C₅H₈S₂ (#14) by r2SCAN+rVV10 → hole effective mass m_h* at 13° to the [101̄] axis 4.6 m_0, hole effective mass m_h* at 13° to the [101] axis 8.8 m_0, hole effective mass along the b axis 11 m_0